Relaxed structures from a DFT study of interstitial Co at the perfect screw dislocation in Ge (Fd-3m)

They can include metastable forms and reference structures, such as a clean host or a free molecule. Learned potentials proposed many of the starting structures, and made any amorphous part.

The defect in the dipole's cell (CoGe576), relaxed in r2SCAN:
577
Lattice="21.2816 -19.7002 2.0054 20.7081 19.7002 -2.014 0 0 16.0607" pbc="T T T"
Ge 30.172 10.247 -1.021
Ge 27.837 9.475 -0.794
Ge 13.867 6.893 -0.652
Ge 13.872 9.348 -0.712
Ge 25.515 6.194 -0.576
Ge 16.186 10.2 -0.58
Ge 23.172 10.283 -0.588
Ge 25.484 13.592 -0.627
Ge 18.549 6.136 -0.495
Ge 20.863 6.981 -0.492
Ge 20.853 9.442 -0.534
Ge 16.185 12.661 -0.543
Ge 23.164 12.747 -0.529
Ge 18.499 13.504 -0.474
Ge 18.582 3.676 -0.349
Ge 18.476 15.963 -0.333
Ge 20.78 16.82 -0.316
Ge 20.72 19.277 -0.062
Ge 14.184 -0.476 0.046
Ge 16.441 0.375 -0.036
Ge 23.222 0.434 -0.035
Ge 40.831 0.404 -0.017
Ge 5.833 0.472 0.08
Ge 30.051 0.535 0.283
Ge 25.745 -3.668 0.434
Ge 14.124 -2.94 0.372
Ge 5.712 2.922 0.373
Ge 36.073 3.621 0.386
Ge 33.76 2.751 0.505
Ge 28.065 -2.836 0.598
Ge 8.044 3.673 0.632
Ge 11.829 -6.299 0.741
Ge 11.842 -3.878 0.663
Ge 8.042 6.153 0.743
Ge 30.465 -6.982 0.912
Ge 31.349 6.969 0.855
Ge 31.358 9.431 0.935
Ge 30.463 -9.446 0.977
Ge 10.349 9.434 1.045
Ge 9.473 -6.991 1.071
Ge 10.354 6.961 1.11
Ge 32.802 -6.236 1.238
Ge 28.986 3.844 1.247
Ge 28.996 6.269 1.184
Ge 32.814 -3.783 1.328
Ge 12.697 10.174 1.254
Ge 26.669 10.304 1.257
Ge 26.671 12.768 1.328
Ge 7.064 -2.775 1.43
Ge 12.751 2.796 1.41
Ge 15.049 6.101 1.404
Ge 24.344 7.023 1.434
Ge 17.36 9.398 1.443
Ge 24.344 9.481 1.405
Ge 22.032 6.173 1.526
Ge 17.369 6.938 1.49
Ge 19.677 10.24 1.478
Ge 19.667 12.7 1.527
Ge 15.008 13.474 1.455
Ge 21.981 13.542 1.508
Ge 4.747 -3.639 1.55
Ge 35.122 -2.955 1.586
Ge 26.704 2.914 1.567
Ge 15.07 3.64 1.553
Ge 10.753 -0.568 1.672
Ge 19.751 2.857 1.697
Ge 22.055 3.712 1.668
Ge 21.949 16.001 1.659
Ge 35.078 -0.496 1.847
Ge 26.634 0.452 1.934
Ge 17.515 -0.457 2.042
Ge 24.37 -0.399 2.002
Ge 2.291 0.439 1.982
Ge 12.969 0.367 1.966
Ge 19.805 0.402 1.993
Ge 37.367 0.37 1.962
Ge 6.971 -0.34 2.11
Ge 20.046 -16.84 2.263
Ge 22.348 -15.983 2.291
Ge 22.24 -3.696 2.313
Ge 17.602 -2.914 2.288
Ge 37.273 2.82 2.334
Ge 22.324 -13.523 2.434
Ge 19.961 -6.999 2.446
Ge 15.293 -3.756 2.387
Ge 24.544 -2.845 2.372
Ge 4.543 3.745 2.387
Ge 17.658 -12.766 2.472
Ge 24.637 -12.681 2.515
Ge 17.651 -10.303 2.527
Ge 19.969 -9.46 2.488
Ge 15.304 -6.214 2.525
Ge 22.276 -6.155 2.463
Ge 15.338 -13.61 2.558
Ge 24.637 -10.218 2.554
Ge 26.956 -6.914 2.646
Ge 10.629 -2.894 2.61
Ge 32.551 3.65 2.625
Ge 12.987 -9.499 2.727
Ge 26.953 -9.373 2.701
Ge 12.99 -7.047 2.736
Ge 29.299 -3.645 2.75
Ge 29.293 -6.119 2.85
Ge 9.198 3.007 2.765
Ge 32.548 6.119 2.782
Ge 30.095 0.584 2.897
Ge 9.101 0.597 3.047
Ge 30.176 10.272 2.998
Ge 8.299 -6.129 3.15
Ge 30.204 3.001 3.164
Ge 11.545 6.115 3.181
Ge 27.829 7.054 3.232
Ge 27.838 9.503 3.239
Ge 33.982 -7.079 3.259
Ge 8.316 -3.655 3.275
Ge 31.649 -2.97 3.302
Ge 11.55 3.643 3.32
Ge 13.861 9.392 3.314
Ge 25.514 6.219 3.432
Ge 13.871 6.927 3.372
Ge 16.186 10.21 3.436
Ge 23.17 10.276 3.435
Ge 25.484 13.575 3.384
Ge 18.542 6.13 3.523
Ge 20.858 6.975 3.527
Ge 20.851 9.436 3.483
Ge 16.175 12.67 3.474
Ge 23.164 12.738 3.489
Ge 18.49 13.512 3.543
Ge 36.269 -3.767 3.602
Ge 3.544 -2.84 3.624
Ge 16.26 2.815 3.62
Ge 25.524 3.765 3.55
Ge 38.58 -2.919 3.697
Ge 23.227 2.896 3.693
Ge 18.571 3.668 3.669
Ge 18.462 15.974 3.686
Ge 20.77 16.822 3.703
Ge 38.55 -0.459 3.936
Ge 27.972 -0.359 3.875
Ge 34.039 0.376 3.927
Ge 3.377 -0.394 3.981
Ge 20.987 -0.423 4.016
Ge 16.299 0.369 3.999
Ge 23.261 0.44 3.982
Ge 40.845 0.399 3.988
Ge 20.693 19.278 3.989
Ge 31.855 -0.635 4.058
Ge 13.982 -0.49 4.104
Ge 5.634 0.459 4.062
Ge 23.522 -16.806 4.274
Ge 18.872 -16.025 4.307
Ge 18.786 -3.728 4.314
Ge 21.098 -2.876 4.302
Ge 18.801 -6.187 4.449
Ge 25.756 -3.61 4.45
Ge 14.116 -2.938 4.391
Ge 5.711 2.924 4.391
Ge 36.087 3.649 4.403
Ge 18.841 -13.563 4.456
Ge 25.809 -13.496 4.527
Ge 21.155 -12.715 4.452
Ge 21.15 -10.251 4.498
Ge 23.468 -9.405 4.546
Ge 16.484 -7.025 4.52
Ge 23.47 -6.939 4.498
Ge 33.776 2.8 4.513
Ge 14.17 -12.783 4.612
Ge 16.486 -9.485 4.551
Ge 25.787 -6.086 4.61
Ge 11.782 -3.687 4.642
Ge 28.081 -2.775 4.637
Ge 28.129 -12.677 4.706
Ge 14.17 -10.327 4.685
Ge 28.127 -10.217 4.729
Ge 11.784 -6.165 4.742
Ge 7.989 3.862 4.687
Ge 7.999 6.283 4.772
Ge 31.36 6.972 4.854
Ge 31.361 9.432 4.943
Ge 30.444 -9.408 5.001
Ge 30.436 -6.928 4.959
Ge 10.355 9.44 5.046
Ge 9.467 -6.964 5.097
Ge 10.352 6.976 5.109
Ge 32.811 -6.303 5.241
Ge 29.026 3.773 5.237
Ge 29.026 6.221 5.181
Ge 32.786 -3.889 5.322
Ge 12.685 10.219 5.293
Ge 26.661 10.306 5.285
Ge 7.075 -2.817 5.413
Ge 15.046 6.087 5.416
Ge 24.343 9.469 5.427
Ge 26.659 12.765 5.356
Ge 12.76 2.759 5.455
Ge 22.032 6.17 5.542
Ge 17.365 6.934 5.508
Ge 24.347 7.007 5.459
Ge 17.359 9.398 5.457
Ge 19.678 10.24 5.492
Ge 19.67 12.702 5.537
Ge 15 13.487 5.474
Ge 21.987 13.547 5.522
Ge 4.757 -3.663 5.557
Ge 35.075 -2.944 5.603
Ge 26.707 2.982 5.555
Ge 15.076 3.62 5.573
Ge 9.068 0.551 5.69
Ge 19.752 2.855 5.71
Ge 22.057 3.711 5.681
Ge 21.958 16.009 5.669
Ge 26.752 0.547 5.81
Ge 35.172 -0.477 5.899
Ge 17.538 -0.458 6.005
Ge 6.853 -0.389 5.976
Ge 24.477 -0.405 5.983
Ge 19.822 0.399 5.978
Ge 37.435 0.37 5.995
Ge 12.846 0.324 6.133
Ge 2.285 0.435 6.054
Ge 20.048 -16.844 6.278
Ge 22.352 -15.991 6.305
Ge 22.318 -3.666 6.345
Ge 17.599 -2.912 6.291
Ge 37.277 2.817 6.346
Ge 22.33 -13.529 6.448
Ge 15.291 -3.758 6.404
Ge 4.538 3.742 6.4
Ge 17.668 -12.748 6.488
Ge 24.643 -12.684 6.531
Ge 17.663 -10.286 6.544
Ge 19.982 -9.443 6.507
Ge 19.982 -6.98 6.466
Ge 15.307 -6.215 6.531
Ge 22.301 -6.13 6.486
Ge 24.66 -2.841 6.473
Ge 15.35 -13.588 6.581
Ge 24.639 -10.222 6.569
Ge 31.735 -0.658 6.573
Ge 9.198 2.875 6.633
Ge 32.561 3.676 6.643
Ge 12.985 -9.488 6.709
Ge 26.959 -9.401 6.712
Ge 12.984 -7.029 6.699
Ge 26.954 -6.932 6.666
Ge 10.629 -3.022 6.776
Ge 32.543 6.139 6.795
Ge 29.239 -6.03 6.896
Ge 29.115 -3.505 6.96
Ge 30.174 10.248 7.014
Ge 10.719 -0.613 7.065
Ge 8.279 -6.129 7.178
Ge 31.554 -3.001 7.241
Ge 30.22 3.022 7.212
Ge 11.524 6.111 7.184
Ge 27.84 7.016 7.235
Ge 27.84 9.471 7.247
Ge 33.957 -7.02 7.322
Ge 8.277 -3.659 7.325
Ge 11.508 3.637 7.301
Ge 13.865 9.364 7.311
Ge 13.863 6.904 7.374
Ge 16.182 10.208 7.446
Ge 25.487 13.587 7.411
Ge 29.96 0.642 7.489
Ge 18.551 6.135 7.538
Ge 25.524 6.19 7.457
Ge 20.866 6.979 7.544
Ge 20.855 9.441 7.5
Ge 23.174 10.281 7.452
Ge 16.178 12.671 7.481
Ge 23.167 12.745 7.506
Ge 36.25 -3.754 7.609
Ge 3.564 -2.842 7.629
Ge 16.28 2.821 7.643
Ge 25.537 3.729 7.59
Ge 18.494 13.507 7.553
Ge 38.561 -2.913 7.718
Ge 23.229 2.885 7.702
Ge 18.585 3.676 7.686
Ge 18.466 15.967 7.689
Ge 20.774 16.82 7.709
Ge 27.735 -0.523 7.836
Ge 33.762 0.313 7.804
Ge 38.507 -0.458 8.003
Ge 3.519 -0.393 8.004
Ge 20.992 -0.422 8.018
Ge 16.445 0.375 7.999
Ge 23.296 0.428 7.964
Ge 40.795 0.401 8.029
Ge 20.71 19.277 7.968
Ge 14.187 -0.476 8.08
Ge 5.836 0.472 8.112
Ge 23.514 -16.805 8.301
Ge 18.873 -16.018 8.32
Ge 18.779 -3.722 8.32
Ge 21.093 -2.878 8.296
Ge 14.119 -2.94 8.406
Ge 5.713 2.922 8.404
Ge 36.057 3.614 8.407
Ge 18.847 -13.556 8.469
Ge 21.162 -12.706 8.462
Ge 21.167 -10.239 8.511
Ge 16.477 -7.022 8.535
Ge 23.515 -6.905 8.511
Ge 18.794 -6.182 8.46
Ge 26.168 -3.502 8.476
Ge 33.734 2.741 8.515
Ge 25.81 -13.498 8.55
Ge 14.163 -12.758 8.627
Ge 16.483 -9.482 8.567
Ge 23.487 -9.381 8.559
Ge 25.834 -6.002 8.62
Ge 14.156 -10.294 8.696
Ge 11.838 -3.877 8.697
Ge 8.045 3.674 8.662
Ge 28.122 -12.658 8.77
Ge 28.126 -10.203 8.771
Ge 11.828 -6.297 8.773
Co 28.297 -2.515 8.823
Ge 8.044 6.154 8.77
Ge 30.433 -6.949 8.945
Ge 31.355 6.952 8.885
Ge 30.459 -9.419 9.001
Ge 31.357 9.418 8.967
Ge 9.473 -6.99 9.106
Ge 10.358 6.956 9.129
Ge 10.354 9.425 9.054
Ge 29.011 6.216 9.216
Ge 32.747 -6.129 9.268
Ge 29.003 3.773 9.271
Ge 12.69 10.202 9.269
Ge 26.675 10.286 9.3
Ge 32.726 -3.631 9.397
Ge 29.945 -0.837 9.396
Ge 12.749 2.798 9.437
Ge 15.048 6.101 9.426
Ge 24.349 9.466 9.442
Ge 26.674 12.756 9.366
Ge 7.066 -2.776 9.462
Ge 17.367 6.94 9.518
Ge 24.356 7.003 9.475
Ge 17.358 9.401 9.468
Ge 19.675 10.241 9.506
Ge 15 13.488 9.475
Ge 21.98 13.543 9.537
Ge 4.751 -3.643 9.584
Ge 35.074 -2.934 9.624
Ge 26.723 2.863 9.579
Ge 15.069 3.64 9.58
Ge 22.038 6.164 9.558
Ge 19.666 12.701 9.551
Ge 10.753 -0.569 9.706
Ge 19.76 2.854 9.727
Ge 22.068 3.702 9.697
Ge 21.949 16.002 9.683
Ge 34.899 -0.487 9.88
Ge 26.702 0.38 9.939
Ge 24.412 -0.416 10.028
Ge 2.285 0.438 10.011
Ge 12.968 0.369 9.995
Ge 19.838 0.398 10.013
Ge 37.245 0.369 10.001
Ge 17.538 -0.456 10.067
Ge 6.976 -0.341 10.141
Ge 20.034 -16.842 10.299
Ge 22.34 -15.986 10.323
Ge 22.315 -3.698 10.315
Ge 17.606 -2.915 10.311
Ge 24.66 -2.864 10.336
Ge 15.294 -3.756 10.415
Ge 37.238 2.818 10.37
Ge 4.54 3.741 10.416
Ge 22.321 -13.525 10.464
Ge 17.654 -12.769 10.5
Ge 24.633 -12.682 10.544
Ge 19.973 -9.459 10.516
Ge 19.971 -6.996 10.472
Ge 22.29 -6.155 10.484
Ge 15.33 -13.613 10.584
Ge 17.653 -10.303 10.556
Ge 24.64 -10.219 10.582
Ge 15.304 -6.216 10.554
Ge 29.261 -3.683 10.648
Ge 10.626 -2.895 10.643
Ge 26.951 -9.371 10.732
Ge 26.977 -6.913 10.663
Ge 32.536 3.594 10.667
Ge 12.985 -9.505 10.758
Ge 12.989 -7.052 10.767
Ge 9.199 3.008 10.795
Ge 32.532 6.075 10.814
Ge 29.31 -6.132 10.932
Ge 30.175 10.254 11.032
Ge 9.102 0.598 11.078
Ge 8.299 -6.133 11.184
Ge 30.191 2.909 11.21
Ge 11.545 6.114 11.207
Ge 33.966 -7.039 11.263
Ge 8.314 -3.658 11.308
Ge 11.55 3.644 11.348
Ge 27.851 6.992 11.28
Ge 13.862 9.391 11.323
Ge 27.845 9.46 11.277
Ge 13.871 6.927 11.391
Ge 25.481 13.575 11.413
Ge 31.547 -2.956 11.491
Ge 29.938 0.496 11.46
Ge 18.541 6.128 11.55
Ge 25.53 6.17 11.466
Ge 20.849 9.434 11.511
Ge 16.185 10.213 11.459
Ge 23.168 10.274 11.463
Ge 16.177 12.673 11.49
Ge 23.162 12.736 11.517
Ge 36.267 -3.751 11.621
Ge 16.26 2.814 11.646
Ge 25.552 3.699 11.595
Ge 20.858 6.972 11.554
Ge 18.492 13.514 11.565
Ge 38.577 -2.912 11.718
Ge 3.544 -2.839 11.65
Ge 23.236 2.879 11.724
Ge 18.572 3.666 11.695
Ge 18.47 15.975 11.703
Ge 20.775 16.825 11.725
Ge 38.509 -0.453 11.948
Ge 3.38 -0.394 12.005
Ge 21.008 -0.43 12.044
Ge 16.305 0.367 12.02
Ge 23.292 0.423 12.013
Ge 40.818 0.4 12.005
Ge 20.697 19.28 11.998
Ge 13.985 -0.49 12.13
Ge 27.793 -0.419 12.086
Ge 33.898 0.345 12.053
Ge 5.636 0.459 12.088
Ge 23.518 -16.808 12.303
Ge 18.848 -16.034 12.338
Ge 18.794 -3.734 12.325
Ge 21.115 -2.886 12.293
Ge 14.115 -2.94 12.419
Ge 5.711 2.922 12.419
Ge 36.055 3.631 12.446
Ge 18.828 -13.572 12.487
Ge 21.145 -12.725 12.481
Ge 21.142 -10.263 12.528
Ge 16.48 -7.034 12.547
Ge 23.459 -6.96 12.524
Ge 18.798 -6.195 12.472
Ge 25.75 -3.655 12.475
Ge 25.806 -13.501 12.555
Ge 14.155 -12.808 12.645
Ge 16.478 -9.497 12.58
Ge 23.46 -9.422 12.574
Ge 25.777 -6.121 12.626
Ge 28.083 -2.862 12.602
Ge 31.733 -0.647 12.569
Ge 33.737 2.778 12.591
Ge 28.127 -12.685 12.734
Ge 14.161 -10.346 12.714
Ge 11.781 -3.693 12.672
Ge 7.989 3.859 12.717
Ge 28.131 -10.228 12.754
Ge 11.782 -6.173 12.774
Ge 8 6.278 12.802
Ge 31.35 6.93 12.893
Ge 30.465 -9.466 13.029
Ge 30.48 -7.015 12.968
Ge 31.354 9.402 12.976
Ge 9.466 -6.977 13.129
Ge 10.356 6.957 13.147
Ge 10.367 9.413 13.083
Ge 29.031 6.131 13.249
Ge 32.832 -6.32 13.285
Ge 29.037 3.649 13.332
Ge 12.702 10.181 13.319
Ge 26.66 10.302 13.306
Ge 32.851 -3.902 13.372
Ge 7.072 -2.818 13.444
Ge 15.044 6.088 13.441
Ge 24.344 9.46 13.45
Ge 26.657 12.762 13.38
Ge 12.757 2.762 13.485
Ge 17.364 6.934 13.534
Ge 24.35 6.995 13.48
Ge 17.356 9.398 13.482
Ge 19.675 10.241 13.519
Ge 15.021 13.473 13.503
Ge 21.984 13.549 13.549
Ge 4.753 -3.663 13.586
Ge 35.116 -2.948 13.648
Ge 26.701 2.893 13.629
Ge 15.075 3.62 13.599
Ge 22.032 6.165 13.568
Ge 19.667 12.703 13.563
Ge 9.067 0.55 13.72
Ge 19.751 2.852 13.736
Ge 22.058 3.705 13.707
Ge 21.956 16.011 13.696
Ge 35.177 -0.48 13.943
Ge 17.534 -0.461 14.029
Ge 6.852 -0.389 14.005
Ge 19.818 0.394 13.997
Ge 37.436 0.37 14.028
Ge 26.69 0.45 14.038
Ge 24.412 -0.405 14.085
Ge 2.287 0.437 14.071
Ge 12.846 0.325 14.158
Ge 20.038 -16.846 14.305
Ge 22.345 -15.996 14.332
Ge 17.604 -2.917 14.309
Ge 15.293 -3.764 14.427
Ge 22.247 -3.698 14.363
Ge 24.556 -2.853 14.422
Ge 37.274 2.815 14.379
Ge 4.539 3.741 14.428
Ge 22.324 -13.535 14.477
Ge 17.652 -12.763 14.52
Ge 19.967 -9.46 14.536
Ge 19.961 -6.999 14.495
Ge 22.277 -6.158 14.507
Ge 15.334 -13.607 14.617
Ge 24.639 -12.693 14.559
Ge 17.649 -10.301 14.575
Ge 24.633 -10.234 14.597
Ge 15.303 -6.223 14.559
Ge 12.977 -9.506 14.741
Ge 26.959 -9.42 14.739
Ge 12.98 -7.043 14.729
Ge 26.951 -6.956 14.677
Ge 9.199 2.874 14.664
Ge 32.502 3.621 14.718
Ge 29.275 -3.694 14.76
Ge 10.628 -3.024 14.805
Ge 32.522 6.098 14.842
Ge 29.283 -6.16 14.894
Ge 31.769 -0.685 15.12
Ge 10.72 -0.614 15.091
Ge 8.278 -6.131 15.206
Ge 11.524 6.108 15.226
Ge 33.994 -7.072 15.337
Ge 31.637 -3.096 15.313
Ge 11.509 3.634 15.338
Ge 27.831 7.022 15.255
Ge 8.276 -3.661 15.354
Ge 30.189 2.849 15.362
Ge 36.295 -3.769 15.638
Ge 25.528 3.736 15.624
Ge 38.595 -2.918 15.745
Ge 3.561 -2.839 15.657
Ge 16.277 2.822 15.672
Ge 23.218 2.89 15.739
Ge 33.89 0.31 15.933
Ge 38.56 -0.462 16.008
Ge 3.515 -0.39 16.029
Ge 20.939 -0.426 16.061
Ge 27.831 -0.411 16.085
Ge 23.514 -16.805 16.326
Ge 18.756 -3.73 16.35
Ge 21.059 -2.882 16.329
Ge 18.869 -16.024 16.35
Ge 18.839 -13.566 16.5
Ge 21.153 -12.722 16.493
Ge 21.145 -10.262 16.542
Ge 23.454 -6.96 16.542
Ge 18.782 -6.192 16.491
Ge 25.809 -13.501 16.58
Ge 16.472 -9.494 16.598
Ge 23.462 -9.421 16.589
Ge 16.467 -7.033 16.566
Ge 25.775 -6.13 16.643
Ge 14.145 -12.783 16.664
Ge 14.145 -10.313 16.729
Ge 28.121 -12.665 16.801
Ge 28.125 -10.212 16.802
